First-principles data

1. the reaction CH3CNC(CH3)NC(CH2)CH2* → CH2C(CH2)NC(CH3)NCCH2* + H* on Ni-terminated δ-Ni2Si(100) (axes b < a < c): harmonic transition-state theory on rev-vdW-DF2 (remark: this method missed its lab check on barriers) log10 of the forward rate constant in s⁻¹ (200 °C) 6.2, log10 of the forward rate constant in s⁻¹ (300 °C) 7.2, log10 of the forward rate constant in s⁻¹ (400 °C) 7.9, log10 of the backward rate constant in s⁻¹ (300 °C, per site at unit coverages) 7.7
2. amorphous Al2O3 with 7.2 OH per nm², reaction O-H* + HBpin → O-B(pin)* + H2 (HBpin = pinacolborane), 1.11 nm² cell, gas at 10 Pa: transition-state theory on optB88-vdW//r2SCAN+rVV10 (remark: r2SCAN+rVV10 missed its lab check on sticking probabilities; a higher saddle may lie on the way; one patch of a glass that a learned potential made; other bonds change too; the slab has a lower form) log10 of the reverse rate constant in s⁻¹ (250 °C) -3.6, log10 of the reaction probability per collision (250 °C) -1.3
3. a-InGaZnO$_{4}$, O atom (bonded to 1 In and 3 Ga at 1.87 to 2.21 Å), defect-free, quenched sample 4: LAK on r2SCAN geometries (remark: such values missed their lab check; a learned potential made the glass) quadrupole coupling C_Q of ¹⁷O 1.96 MHz
4. the reaction CH3Cl* → CH3* + Cl* on Sc/Si-terminated ScSi(010) (axes c < a < b): r2SCAN+rVV10//rev-vdW-DF2 (remark: the same calculation in rev-vdW-DF2 missed its lab check; the program warned about an electronic state) activation barrier from the adsorbed reactant 0.16 eV
5. CCHCHCCHCO* dissociation into CHCCHCHC* and CO* on Ir(111): rev-vdW-DF2 C-C distance in the transition state (breaking bond) 1.90 Å, magnitude of the transition state's imaginary frequency (rigid slab) 476 cm-1, net Bader charge on the adsorbate in the transition state -0.57 e, zero-point correction to the forward barrier -0.04 eV
6. clean GaP(001)-(2×4) with surface heterodimers, reaction PH3(g) → PH2* + H* (dissociative adsorption; PH2 goes to the Ga atom and H to the P atom) at the two atoms of one dimer (bare Ga and bare P), 2.36 nm² cell: r2SCAN+rVV10 P-Ga distance at the transition state (a bond that the reaction forms) 2.40 Å, H-P distance at the transition state (a bond that the reaction forms) 1.79 Å, P-H distance at the transition state (a bond that the reaction breaks) 1.67 Å, lower bound on the transition state's imaginary frequency 952 cm-1
7. Rh(acac)(cod) adsorbed on Rh(111) precovered with 3.8 NH per nm², 1.57 nm² cell, acac: acetylacetonate, cod: 1,5-cyclooctadiene: rev-vdW-DF2 net Bader charge on the adsorbate -0.49 e, work function change on adsorption -0.62 eV, highest harmonic wavenumber of the adsorbate 3040 cm-1
8. Pca2₁ Hf$_{0.5}$Zr$_{0.5}$O$_{2}$ with 6.25% Sn on the cation sites, (001) film at -2% biaxial strain, one quasi-random Hf15Zr15Sn2O64 cell, single domain, axis 1 the long one and 3 along the polarization as counted from fluorite: r2SCAN (remark: not checked against measurements) piezoelectric constant e33 -0.90 C/m², piezoelectric constant e31 -1.35 C/m², piezoelectric constant e32 -1.71 C/m², piezoelectric constant e15 -0.15 C/m², piezoelectric constant e24 0.73 C/m²
9. triply charged cation [V(H$_{2}$O)$_{6}$]³⁺ in water, octahedral, triplet: B3LYP-D4/C-PCM with no outer waters highest harmonic wavenumber 3797 cm-1
10. a-Ga$_{2}$O$_{3}$, Ga atom (bonded to 5 O; to 4 O without the defect; 2.72 Å from the defect) at interstitial H (charge -1; as a hydroxyl; nearest metals Ga at 2.4 Å, Ga at 2.6 Å, Ga at 2.7 Å, Ga at 2.8 Å and Ga at 2.9 Å): r2SCAN (remark: such values missed their lab check; a learned potential made the glass; metals trap two of the electrons, and in HSE06 such forms are almost never as stable as charge +1; includes a lasting rearrangement of the glass) quadrupole coupling C_Q of ⁷¹Ga -14.5 MHz, field-gradient asymmetry η 0.83
11. monoclinic HfO$_{2}$, $\mathrm{Ti_{Hf}}$, charge -2, spin 1, about C1 symmetry, nucleus: Ti with 7 O at 2.14 to 2.34 Å, part of the defect and with the most spin: PBEsol on HSE06 geometries (remark: transition-metal guests' couplings missed their lab check; the orbital term is left out, and may be large) axial ⁴⁷Ti hyperfine coupling b (A∥ = a + 2b) -2.93 MHz
12. In-doped Cu(111) with 0.25 ML In substituted in the surface layer: RPBE (remark: the added element's arrangement is assumed) work function 4.13 eV
13. wurtzite-type AlN containing O at 6.25% of anion sites and charge-balancing cation vacancies at 2.08% of cation sites, stress-free, Al47N45O3 cell, single domain: PBEsol (remark: not checked against measurements) elastic constant C11 361 GPa, elastic constant C12 130 GPa, elastic constant C13 104 GPa, elastic constant C33 335 GPa, elastic constant C44 107 GPa
14. NH$_{2}$N(a) → NHN(a) + H(a) on the Ru(10-11) facet: RPBE//rev-vdW-DF2 (remark: not checked against measurements) reaction energy (each species adsorbed separately) -0.55 eV
15. thermal ALD of RuSi on Ru/Si-terminated CsCl-type RuSi(110) from Ru(C6H6)(chd), then SiH3CH3, doses: 10 Pa for 2 s then 100 Pa for 10 s, with 5 s purges, chd: 1,3-cyclohexadiene: a mean-field microkinetic model on optB88-vdW//rev-vdW-DF2 (worse than guessing on published processes) (remark: this model missed its lab check; growth from the precursor alone may be false; the model has no sink for the precursor's carbon, so any that stays limits growth; no growth of RuSi, with solid C favoured; that may be false, as this functional puts deposition too far uphill) net Ru growth per cycle (200 °C) 0.00 atoms/nm², net Si growth per cycle (200 °C) 0.00 atoms/nm², net Ru growth per cycle (400 °C) 0.00 atoms/nm², net Si growth per cycle (400 °C) 0.00 atoms/nm²
16. gas-phase dissociative ionization e⁻ + GaMe(PH3) → Ga(PH3) + CH3⁺ + 2 e⁻: r2SCAN-D4//ωB97X-D3(BJ) (remark: not checked against measurements) thermochemical threshold energy at 0 K 12.42 eV